## BaZnP (C2/m), (010) surface, 12.5 Å film
BEEF-vdW results
remark: doubtful: it includes the strain energy of another functional's geometry
surface energy σ: 0.65 J/m^2

## NaNiO₂ (Pmmn), (1 0 0) facet, film 8.4 angstroms in thickness
r2SCAN+rVV10 results
work function: 4.23 eV